Computed values

1. Hf₀.₅Zr₀.₅O₂:Al,Gd (P21/c monoclinic), Al on 6.25% and Gd on 6.25% of cation sites, compensating vacancies on 3.12% of O sites, no applied stress, one SQS realization with cell contents Hf₁₄Zr₁₄Al₂Gd₂O₆₂: HSE06 on r2SCAN+rVV10 geometries (remark: not checked against measurements; a more distorted form of the stress-free monoclinic phase is lower; 4f levels left out) shift of the highest occupied level from its position in the polar Pca2_1 phase, using anion alignment 0.01 eV, conduction band minimum relative to that of the polar Pca21 phase (aligned at the anions) 0.24 eV
2. initially bare cubic TaN(100), then modified (added F: 2.6 per nm²), recoil ejection of F from the surface, kick along the outward normal to the F atom, which has 1 F-Ta bond to the surface and is outermost, 0.77 nm² cell at 0 K: r2SCAN molecular dynamics (remark: not checked against measurements) estimated final outward KE of ejected F following a recoil of 8.91 eV 2.75 eV
3. amorphous ternary oxide containing indium and zinc in a mole ratio of 2 to 1, In atom (bonded to 5 O at 2.05 to 2.25 Å), undefected host, quenched structure no. 6: r2SCAN meta-GGA (remark: such values missed their lab check, which had only other elements; a learned potential made the glass) ¹¹⁵In C_Q -198 MHz, quadrupole asymmetry parameter η 0.77
4. reaction Si2Cl6* → SiCl2SiCl3* + Cl* on Ni-terminated δ-Ni2Si(100) (axes b < a < c) precovered with 3.8 Cl per nm², simulation cell of 1.05 nm² in the surface plane: harmonic transition-state theory on r2SCAN+rVV10//rev-vdW-DF2 (remark: the same calculation in rev-vdW-DF2 missed its lab check on clean surfaces' barriers; the layer rearranges into a higher form than its reference, and a lower one may exist; DFT didn't follow the whole path; may be too fast, as any rise to the separated fragments isn't counted) log10 k_fwd (s⁻¹) at 200 °C 5.7, log10 k_fwd (s⁻¹) at 300 °C 6.8, log10 k_fwd (s⁻¹) at 400 °C 7.6
5. baddeleyite (ZrO₂), substitutional Ta on the Zr site complexed with substitutional Mg on the Zr site, charge -2, spin 1/2, about C1 symmetry, nucleus: Zr with 7 O at 2.07 to 2.26 Å, 3.47 Å from the atom with the most spin: DD-PBE0 on HSE06 geometries (remark: hardly checked against measurements for such a metal; the isotropic part is numerically unsure by about 3 MHz; the isotropic part lacks core polarization) ⁹¹Zr isotropic hyperfine coupling constant -5.48 MHz
6. splitting of surface-bound WBr₅ into adsorbed WBr₄ and one bromine adatom on the silicon-terminated (112) face of tetragonal WSi₂ precovered with 6.4 chlorine atoms per square nanometer, simulation cell of 1.24 nm² in the surface plane: r2SCAN+rVV10//rev-vdW-DF2 (remark: the same calculation in rev-vdW-DF2 missed its lab check on clean surfaces' barriers; the layer has a lower arrangement that the search missed; the surface itself rearranges; the layer rearranges into a higher form than its reference, and a lower one may exist; may include a further rebuilding of the surface; any barrier to entering the layer is left out) apparent activation barrier, referenced to the gas-phase reactant -0.59 eV
7. loss of one H atom from adsorbed HCO to the Rh(100) surface, leaving CO* and H*: r2SCAN+rVV10//rev-vdW-DF2 (remark: not checked against measurements) reaction energy relative to isolated adsorbed species, without coadsorbate interactions -0.66 eV
8. tetragonal (P42/nmc) ZrO2 with Gd on 12.5% of the cation sites and compensating vacancies on 3.12% of the O sites, clamped to the polar phase's (001) plane at -2% biaxial strain, in its own lowest orientation, one quasi-random Zr28Gd4O62 cell: r2SCAN meta-GGA (remark: the same calculation in r2SCAN+rVV10 missed its lab check; the tetragonal cell has distorted in this method) energy relative to the monoclinic film -27.3 meV per formula unit
9. SiH₂Cl₂* scission to SiHCl₂* + H* on Si-terminated PtSi (011) (axis convention b < a < c) precovered by 15.8 Si nm⁻², simulation cell of 1.58 nm² in the surface plane: RPBE//rev-vdW-DF2 (remark: the search may have missed a lower arrangement of the layer) apparent activation barrier, referenced to the gas-phase reactant 0.90 eV
10. rutile GeO2 (space group P42/mnm), Rh on Ge's site, charge 0, spin 1/2, about D2h symmetry, nucleus: Ge with 6 O at 1.86 to 1.91 Å, 3.45 Å from the atom with the most spin, mean of 4 alike: DD-PBE0 on HSE06 geometries (remark: the isotropic part lacks core polarization) isotropic ⁷³Ge hyperfine constant 1.71 MHz, b(⁷³Ge) (hyperfine tensor with A∥ = a + 2b) -0.02 MHz
11. hexagonal BN, substitutional Mg on the B site complexed with substitutional Mg on the B site, 0 charge state, lattice parameters fixed at experimental values: r2SCAN meta-GGA (remark: such values missed their lab check) initial-state N 1s core-level binding energy shift relative to the pristine crystal for an atom 3.5 Å from the defect center (higher value of 2 inequivalent site types at that distance) 1.04 eV, initial-state N 1s core-level binding energy shift relative to the pristine crystal for an atom 3.6 Å from the defect center 0.90 eV
12. WC (space group P6̄m2), isostructural with WC, tensile axis [0001], superposed isotropic pressure held at 8 GPa, remaining stresses relaxed, stress and strain with respect to the hydrostatically compressed crystal: r2SCAN meta-GGA minimum phonon frequency over q-points commensurate with a small supercell at a tensile strain of 10% (excluding acoustic modes at Γ, imaginary given as negative) 3.24 THz, minimum phonon frequency over q-points commensurate with a small supercell at a tensile strain of 12.5% (excluding acoustic modes at Γ, imaginary given as negative) 3.06 THz
13. gaseous As(OMe), name: methoxoarsenic: G0W0@ωB97X-D3(BJ)//ωB97X-D3(BJ) (remark: not checked against measurements) binding energy of occupied level 13 counted down from the HOMO, degenerate levels counted once 31.2 eV
14. BaZrO₃ (space group Pm3̄m), cubic perovskite, uniaxial tension along [111], lateral stresses relaxed: r2SCAN meta-GGA (remark: past the first instability in r2SCAN) deformation energy ΔE at 7.5% strain in tension 54.5 meV/atom, deformation energy ΔE at 10% strain in tension 93.8 meV/atom, deformation energy ΔE at 12.5% strain in tension 142.2 meV/atom, deformation energy ΔE at 15% strain in tension 198.7 meV/atom, deformation energy ΔE at 17.5% strain in tension 262.7 meV/atom, deformation energy ΔE at 20% strain in tension 333.3 meV/atom
15. V_N–H complex near the Si(001)/Si₃N₄ interface, in the amorphous Si₃N₄, 2.1 Å away from interface 1: HSE06 hybrid DFT (remark: one site in one model) integrated spin density in charge state +1 1 μ_B, shortest interatomic distance from the H atom to a bonded neighbour, Si, charge state +1 1.542 Å, atomic charge of H in the intrinsic atomic orbital basis, charge state +1 -0.18 e, largest local magnetic moment by Hirshfeld analysis, on Si, charge state +1 0.45 μ_B
16. HfO₂/SiO₂ gate stack on Si₀.₇₅Ge₀.₂₅(001) biaxially strained to Si, O atom (bonded to 2 Si at 1.62 Å with an angle of 148°; 3.3 Å from the defect's centre; 2.5 Å into the amorphous SiO2 from the Si0.75Ge0.25/SiO2 interface at the channel's upper face) at a Si dangling bond (backed by one Ge, one O and one Si) with added NH2 (charge 0; 0.3 Å into the amorphous SiO2 from the Si0.75Ge0.25/SiO2 interface at the channel's upper face) in a stack: HSE06 ΔSCF (remark: atoms' shifts narrowly missed their lab check; one small model of the interface; the alloy is an ordered stand-in) O 1s core-level shift relative to the mean binding energy inside the defect-free amorphous SiO₂ on the channel's upper face 0.10 eV
17. Si(110), with one H on each top Si atom, etch step (*Si)(*SiH)2Si• + Br2(g) → (*Si)(*SiH)2SiBr + Br(g) (the dangling bond taking Br from Br2), 1.25 nm² cell: r2SCAN+rVV10 length of the new silicon–bromine bond in the reaction product 2.26 Å
18. unsupported 8-cation-layer Hf₀.₅Zr₀.₅O₂ (112) slab cleaved from the tetragonal P42/nmc phase, +3% equibiaxial strain, adsorbate-free, plane-by-plane Hf/Zr alternation, hkl relative to a 3.6 × 3.6 × 5.2 Å cell: r2SCAN+rVV10 (remark: this method missed its lab check; it may have no barrier to the lower form; only metastable) relative change in interlayer spacing from the bulk value for cation layers 1 and 2 (layer 1 at the surface, mean of the two faces) -10.0 %, relative change in interlayer spacing from the bulk value for cation layers 3 and 4 (layer 1 at the surface, mean of the two faces) -2.3 %, relative change in interlayer spacing from the bulk value for cation layers 4 and 5 (layer 1 at the surface, mean of the two faces) 1.5 %
19. gaseous NiMe2(cod), name: (1,5-cyclooctadiene)dimethylnickel: binary-encounter-Bethe (BEB) theory on Hartree-Fock orbitals with an ωB97M-V threshold (remark: not checked against measurements; its ionization threshold is unsure) electron-impact ionisation rate coefficient for Maxwellian electrons at kT = 2 eV 9.4e-16 m³/s, electron-impact ionisation rate coefficient for Maxwellian electrons at kT = 3 eV 6e-15 m³/s, electron-impact ionisation rate coefficient for Maxwellian electrons at kT = 5 eV 3.5e-14 m³/s, electron-impact ionisation rate coefficient for Maxwellian electrons at kT = 10 eV 1.8e-13 m³/s
20. loss of one O atom from adsorbed CH₂CH(CH₂)O to the Pt(111) surface, leaving CH₂CHCH₂* and O*: r2SCAN+rVV10//rev-vdW-DF2 (remark: the same calculation in rev-vdW-DF2 missed its lab check) ETS − EIS, with the adsorbed reactant as initial state 1.08 eV
21. GaN (space group P6₃mc), F interstitial at an a-type TED, Burgers vector 1/3⟨11-20⟩, line along [0001], glide plane (1-100), core structure: 8 ring, one defect per 10.4 Å of line: HSE06 on r2SCAN geometries (remark: the same calculation in r2SCAN missed its lab check in Si; the clean core has a lower form, which was corrected for; the core shifts or is rebuilt, so it depends on the defects' spacing) defect–dislocation binding energy for q = -1, positive for attraction 3.92 eV
22. near-interface Ga dangling bond with three N back-bonds at SiO₂ on both polar faces of Al₀.₂₅Ga₀.₇₅N, 0.6 Å into the Al0.25Ga0.75N from interface 1, the metal face, (0001), of Al0.25Ga0.75N against SiO2, total charge 0, reaction: among the atoms of Ga• + NH3, a step that breaks N-H and forms Ga-H: r2SCAN+rVV10 (remark: one path at one site in one model; a more direct path may be much lower; not checked against measurements) barrier for the forward reaction 1.32 eV, back-reaction barrier, Eb,rev 0.05 eV
23. Au (space group Fm3̄m), Os diffusion via vacancies, Au-site substitutional–vacancy pair, vacancy also on the Au site: PBEsol on r2SCAN geometries (remark: the same calculation in r2SCAN missed its lab check on differences between solutes; a moment differs between the k-meshes) diffusion activation energy at the equilibrium vacancy concentration 2.46 eV, activation energy of diffusion at a fixed vacancy concentration 1.80 eV
24. amorphous ternary oxide containing gallium and zinc in a mole ratio of 1 to 5, Zn atom (neighbours O at 1.94, 1.98 and 2.05 Å; H at 1.66 Å; nearest metal Zn at 2.84 Å; 1.66 Å from the defect) at an O vacancy holding two H (charge 0; as two H on metals; the missing O was bonded to 2 Ga and 1 Zn; nearest metals Ga at 1.8 Å, Zn at 2.0 Å, Ga at 2.8 Å, Zn at 3.2 Å and Zn at 3.3 Å): HSE06 on r2SCAN geometries (remark: such values missed their lab check; a learned potential made the glass; includes a lasting rearrangement of the glass) ⁶⁷Zn quadrupole coupling C_Q (eQV_zz/h) 15.5 MHz, quadrupole asymmetry parameter η 0.29
25. (101) face of alpha-cristobalite SiO₂ carrying 4.9 hydroxyls per square nanometre as single silanols, adsorbed product of the step O-VO(OiPr)2* + H → O-VO(OiPr)* + iPrOH (earlier: VO(OiPr)3 binds at O-H and loses OiPr as iPrOH), adsorbate coverage of 0.61 per nm²: r2SCAN on r2SCAN+rVV10 geometries (remark: the product may have lower forms) vacuum level with the adsorbate relative to that of the adsorbate-free surface 0.12 eV
26. V₂AlC (space group P6₃/mmc), one B atom captured by the Al monovacancy, B coordination: 6 V + 6 Al: r2SCAN meta-GGA QTAIM atomic charge q(B) -1.23 e, boron atomic volume V from Bader partitioning 16.2 Å3
27. Mo₂C (space group Pbcn), S diffusing interstitially, at the rate-limiting saddle point for three-dimensional migration, S adjacent to 6 Mo and 1 C, host C shifted off the lattice sites, while at equilibrium S replaces one C and pushes it out: r2SCAN meta-GGA minimum S-Mo distance 2.20 Å, minimum S-C distance 2.86 Å, S distance to the closest unrelaxed Mo site (occupied sites only) 1.87 Å, separation between the sulfur atom and the closest vacant carbon lattice site 2.0 Å
28. 4H-SiC, substitutional Zn on the Si site, Si h site, spin polarization 2 μB at q=0, 1 μB at q=-1, metastable at q=0 and q=-1: DD-r2SCAN + one-dimensional multiphonon theory with HSE06 coupling (remark: the spin is unsure; the carrier changes its orbital on the way; from an extrapolated curve; other routes probably dominate; such values missed their lab check badly, and real capture can be far faster) hole capture cross section by direct multiphonon emission at 300 K for the defect in charge state -1 1.1e-15 cm²
29. MgZn₃Se₄ (space group P4̄3m), substitutional Na on the Mg site, alloy with an ordered atomic arrangement: r2SCAN meta-GGA unpaired electron count at charge 0 1, unpaired electron count at charge -1 0.0
30. amorphous In-Zn oxide (In:Zn = 1:3), O atom (bonded to 4 Zn; 3.26 Å from the defect) (the higher in coupling of 2 such) at an O vacancy with one H 3.5 Å away (charge -1; as H on metal; the missing O was bonded to 1 In and 3 Zn; the metals nearest to the vacant site are Zn at 1.5 Å, Zn at 2.0 Å, Zn at 2.1 Å, In at 2.1 Å and In at 3.5 Å): LAK on r2SCAN geometries (remark: such values missed their lab check; a learned potential made the glass; it may ionize in a larger cell; metals trap two of the electrons, and in HSE06 such forms are almost never as stable as charge +1) oxygen-17 quadrupolar coupling C_Q 1.68 MHz
31. amorphous Ga2O3, 72 Ga atoms, defect-free, quenched sample 8: r2SCAN meta-GGA (remark: not checked against measurements; a learned potential made the glass) mean Ga 1s core-level binding-energy shift in the initial-state approximation for the 38 sites bonded to 4 O, with respect to the mean of all Ga sites 0.07 eV, mean Ga 1s core-level binding-energy shift in the initial-state approximation for the 28 sites bonded to 5 O, with respect to the mean of all Ga sites -0.05 eV, mean Ga 1s core-level binding-energy shift in the initial-state approximation for the 6 sites bonded to 6 O, with respect to the mean of all Ga sites -0.22 eV
32. zinc-blende ZnS, N interstitial, using elemental reference phases for the atomic chemical potentials: rev-vdW-DF2 with HSE06 band edges (remark: a lower state may be missing; not checked against measurements) formation energy with the Fermi level at midgap 3.67 eV, stable charge state q at midgap EF 0.00 e